{"compound": "Nb3VTe8", "space_group": "R-3m, No. 166", "method": "r2SCAN+rVV10", "volume [Å³/atom]": 27.6}
{"compound": "KRhCdH6", "space_group": "P312, No. 149", "method": "DFT (r2SCAN)", "volume [Å³/atom]": 13.1}
{"compound": "RbCl8", "space_group": "C2/m", "method": "r2SCAN+rVV10", "volume [Å³/atom]": 27.7}
{"compound": "KYP2S6", "space_group": "P-1, No. 2", "method": "DFT (r2SCAN)", "volume [Å³/atom]": 24.1}
{"compound": "LaSc3Ga4", "space_group": "Pmma", "method": "DFT (r2SCAN)", "volume [Å³/atom]": 20.7}
{"compound": "NiV11O18", "space_group": "P1", "method": "r2SCAN+U", "volume [Å³/atom]": 10.1}
{"compound": "La2ScZrPt2", "space_group": "Ibam, No. 72", "method": "DFT (r2SCAN)", "volume [Å³/atom]": 25.4}
{"compound": "Tl2AgCu2F7", "space_group": "I4/mmm, No. 139", "method": "DFT (r2SCAN)", "volume [Å³/atom]": 14.8}
{"compound": "MnCu6Au12", "space_group": "R-3, No. 148", "method": "DFT (r2SCAN)", "volume [Å³/atom]": 15.7}
{"compound": "FePd2", "space_group": "I4/mmm", "method": "DFT (r2SCAN)", "volume [Å³/atom]": 14.2}
{"compound": "EuDyAgS3", "space_group": "C2/m", "method": "DFT (r2SCAN)", "volume [Å³/atom]": 22.6}
{"compound": "NbFePt4", "space_group": "C2/m, No. 12", "method": "DFT (r2SCAN)", "volume [Å³/atom]": 15.2}